{"formula": "TiN/o-Hf0.5Zr0.5O2/TiN stack in short circuit ((001)-oriented Pca2_1 film, N-terminated (111) electrodes)", "case": "film of 8 cation layers, ordered alloy, rock-salt TiN strained to the film lattice, abrupt monodomain model, polarization zero in cubic fluorite, O deficit of 1/2 per outermost cation at the top interface, polarization pointing away from the top interface", "xc": "PBEsol on r2SCAN+rVV10 geometries", "remark": "the same calculation in HSE06 missed its lab check", "electron barrier (interface that the polarization points away from) [eV]": 2.16, "electron barrier (interface that the polarization points toward) [eV]": 3.91, "hole barrier (interface that the polarization points away from) [eV]": 1.95, "hole barrier (interface that the polarization points toward) [eV]": 0.20}